Formula; Method; Remark; Result
a-(Ta₂O₅)₀.₂₇₉(Ga₂O₃)₀.₁₉₁(TiO₂)₀.₃₂₄(SiO₂)₀.₂₀₆; r2SCAN with HSE06's shift; a learned potential made the glass; "calculated Tauc bandgap Eg 4.44 eV; refractive index n at λ = 633 nm 2.002"
a-Al₀.₇Hf₀.₃O₀.₉₆₇N₀.₄₅₅; r2SCAN with HSE06's shift; a learned potential made the glass; "calculated Tauc bandgap Eg 4.20 eV; refractive index n at λ = 633 nm 2.017"
a-(La₂O₃)₀.₂₆₇(Al₂O₃)₀.₂₆(SrO)₀.₄₇₃; r2SCAN with HSE06's shift; a learned potential made the glass; "calculated Tauc bandgap Eg 5.24 eV; refractive index n at λ = 633 nm 1.870"
a-Sn₁₃Ge₁₁Sb₂₅Te₅₁; r2SCAN with HSE06's shift; "a learned potential made the glass; this method failed a lab check: Tauc gap, between like materials"; calculated Tauc bandgap Eg 0.478 eV
a-(HfO₂)₀.₆₁₂(Sc₂O₃)₀.₁₃₇(Y₂O₃)₀.₁₁₂(ZrO₂)₀.₁₃₇; r2SCAN with HSE06's shift; a learned potential made the glass; "calculated Tauc bandgap Eg 5.45 eV; refractive index n at λ = 633 nm 2.093"
amorphous Al42Hf33Zr25 oxide; r2SCAN with HSE06's shift; a learned potential made the glass; "calculated Tauc bandgap Eg 5.38 eV; refractive index n at λ = 633 nm 1.973"
a-Ge₄₀Se₂₈S₃₂; r2SCAN with HSE06's shift; "a learned potential made the glass; this method failed a lab check: Tauc gap, between like materials"; calculated Tauc bandgap Eg 1.44 eV
amorphous Hf60La40 oxide; r2SCAN with HSE06's shift; a learned potential made the glass; "calculated Tauc bandgap Eg 5.45 eV; refractive index n at λ = 633 nm 2.073"
a-Sn₇Ge₃₀Te₆₃; r2SCAN with HSE06's shift; "a learned potential made the glass; this method failed a lab check: Tauc gap, between like materials"; calculated Tauc bandgap Eg 0.402 eV
a-Hf₀.₈Mg₀.₁₂Sr₀.₀₈O₁.₆₄₃N₀.₁₀₅; r2SCAN with HSE06's shift; a learned potential made the glass; "calculated Tauc bandgap Eg 4.71 eV; refractive index n at λ = 633 nm 2.089"
a-Al₀.₅₃Y₀.₄₇O₀.₇₆₆N₀.₄₉; r2SCAN with HSE06's shift; a learned potential made the glass; "calculated Tauc bandgap Eg 4.03 eV; refractive index n at λ = 633 nm 2.061"
a-(Ta₂O₅)₀.₂₅₈(SiO₂)₀.₄₅₃(HfO₂)₀.₂₈₉; r2SCAN with HSE06's shift; a learned potential made the glass; "calculated Tauc bandgap Eg 5.05 eV; refractive index n at λ = 633 nm 1.836"
a-(SiO₂)₀.₆(MgO)₀.₄; r2SCAN with HSE06's shift; a learned potential made the glass; "calculated Tauc bandgap Eg 6.09 eV; refractive index n at λ = 633 nm 1.565"
amorphous Hf71Ti24Si5 oxide; r2SCAN with HSE06's shift; a learned potential made the glass; "calculated Tauc bandgap Eg 4.47 eV; refractive index n at λ = 633 nm 2.114"
a-(HfO₂)₀.₅₈₆(WO₃)₀.₂₆₄(La₂O₃)₀.₀₉₈(Al₂O₃)₀.₀₅₂; r2SCAN with HSE06's shift; a learned potential made the glass; "calculated Tauc bandgap Eg 4.22 eV; refractive index n at λ = 633 nm 2.026"
a-Ge₂₂P₁₅Se₃₂S₃₁; r2SCAN with HSE06's shift; "a learned potential made the glass; this method failed a lab check: Tauc gap, between like materials"; calculated Tauc bandgap Eg 1.87 eV